DFT results

Formula	Symmetry	Case	Method	Remark	Result
TiPo	P6$_3$/mmc, #194	-	DFT-LDA	-	lowest zone-center optical phonon frequency (negative if imaginary) 96.55 cm⁻¹
In$_2$B$_2$PSb$_3$	P-4m2, #115	-	N12	-	lowest zone-center optical phonon frequency (negative if imaginary) 27.30 cm⁻¹
Ge$_5$Si$_{10}$C	P3m1, #156	-	MACE-MPA-0 (machine-learned potential)	-	lowest zone-center optical phonon frequency (negative if imaginary) 38.20 cm⁻¹
SmLuSi	I4/mmm	-	SevenNet-l3i5 (machine-learned potential)	-	lowest zone-center optical phonon frequency (negative if imaginary) 60.53 cm⁻¹
V$_4$Al$_3$	I4/mmm, #139	-	PET-OMAD-S (machine-learned potential)	-	lowest zone-center optical phonon frequency (negative if imaginary) 134.1 cm⁻¹
monoclinic CsScH2P2O8	P21/c	-	r2SCAN meta-GGA	-	lowest zone-center optical phonon frequency (negative if imaginary) 36.57 cm⁻¹; average electronic part of the relative permittivity 2.720; mean long-wavelength refractive index 1.649
Sc$_3$Ni$_2$Ag$_3$	P-62m, #189	-	SevenNet-l3i5 (machine-learned potential)	-	lowest zone-center optical phonon frequency (negative if imaginary) 62.07 cm⁻¹
Ag$_2$CdGeSe$_2$Te$_2$	P1, #1	-	PET-MAD-S 1.6 (machine-learned potential)	-	lowest zone-center optical phonon frequency (negative if imaginary) 15.43 cm⁻¹
Cu$_2$CdPbS$_3$Te	Cm, #8	-	DFT (PBEsol)	-	lowest zone-center optical phonon frequency (negative if imaginary) 52.26 cm⁻¹
YTaS4	P2/m	-	rVV10	-	lowest zone-center optical phonon frequency (negative if imaginary) -130.7 cm⁻¹
Mg3Nb2O8	C2/m	-	DFT (PBEsol)	-	lowest zone-center optical phonon frequency (negative if imaginary) 119.2 cm⁻¹; average electronic part of the relative permittivity 3.652; photon energy at which the absorption coefficient reaches 10 μm⁻¹ 4.862 eV; reflectivity at 589 nm 13.08 %; 589 nm refractive index 2.133; extinction coefficient at 589 nm 0.000
Cs3KPd2H4	Amm2	-	r2SCAN meta-GGA	-	lowest zone-center optical phonon frequency (negative if imaginary) 28.28 cm⁻¹
KSbF6	Fm-3m	-	SevenNet-0 (machine-learned potential)	-	lowest zone-center optical phonon frequency (negative if imaginary) -74.95 cm⁻¹
KAgC$_2$N$_2$	R-3m, #166	-	PET-MAD-S 1.6 (machine-learned potential)	-	lowest zone-center optical phonon frequency (negative if imaginary) 47.20 cm⁻¹
MgMnCoPt	F-43m, #216	-	MACE-MPA-0 (machine-learned potential)	-	lowest zone-center optical phonon frequency (negative if imaginary) 159.7 cm⁻¹
FeRh$_2$Al	P4/mmm, #123	-	PET-OMat-S (machine-learned potential)	-	lowest zone-center optical phonon frequency (negative if imaginary) 137.3 cm⁻¹
CO$_2$ (carbon dioxide)	P4$_2$/mnm, #136	-	DFT-LDA	-	lowest zone-center optical phonon frequency (negative if imaginary) 119.7 cm⁻¹
Mn$_2$CoMg	F-43m, #216	-	SOGGA	not the ground state	lowest zone-center optical phonon frequency (negative if imaginary) 143.0 cm⁻¹
Na2Rb2TeSe	Imma	-	MACE-MPA-0 (machine-learned potential)	-	lowest zone-center optical phonon frequency (negative if imaginary) 41.13 cm⁻¹
Ni2CuIn	Fm-3m	-	HSE06 hybrid DFT	-	lowest zone-center optical phonon frequency (negative if imaginary) 162.7 cm⁻¹
CGe13Si2	P3m1	-	PET-OMAD-S (machine-learned potential)	-	lowest zone-center optical phonon frequency (negative if imaginary) 31.75 cm⁻¹
C$_{16}$H$_{15}$	P-1, #2	at 1 GPa	rVV10	doubtful: the cell isn't fully relaxed	lowest zone-center optical phonon frequency (negative if imaginary) 60.87 cm⁻¹
Hf3Mo4N7	C2/m	-	MACE-MPA-0 (machine-learned potential)	-	lowest zone-center optical phonon frequency (negative if imaginary) 73.38 cm⁻¹
BaAg$_2$Ga$_3$	P6/mmm, #191	-	DFT (PBEsol)	-	lowest zone-center optical phonon frequency (negative if imaginary) 59.16 cm⁻¹
Zn$_3$Hg$_4$STe$_6$	R3m, #160	-	PET-OMAD-S (machine-learned potential)	-	lowest zone-center optical phonon frequency (negative if imaginary) 13.29 cm⁻¹
FePtPdNi	P2/m, #10	-	EAM (force field)	-	lowest zone-center optical phonon frequency (negative if imaginary) 68.02 cm⁻¹
C$_6$Cl$_2$N$_2$S$_4$	P2$_1$/c, #14	at 6 GPa	rVV10	-	lowest zone-center optical phonon frequency (negative if imaginary) 42.96 cm⁻¹
TaWCo$_6$	I4mm, #107	-	EAM (force field)	-	lowest zone-center optical phonon frequency (negative if imaginary) 107.8 cm⁻¹
LuHfNO$_2$	Imma, #74	-	MACE-MPA-0 (machine-learned potential)	-	lowest zone-center optical phonon frequency (negative if imaginary) -186.2 cm⁻¹
Mn$_3$Ni	Pm-3n, #223	-	MEAM (force field)	-	lowest zone-center optical phonon frequency (negative if imaginary) 99.28 cm⁻¹
TiWCo$_3$	Cc, #9	-	PET-OMat-S (machine-learned potential)	-	lowest zone-center optical phonon frequency (negative if imaginary) 71.52 cm⁻¹
NaRa$_2$ReO$_6$	Fm-3m, #225	-	PET-MAD-S 1.6 (machine-learned potential)	-	lowest zone-center optical phonon frequency (negative if imaginary) 78.23 cm⁻¹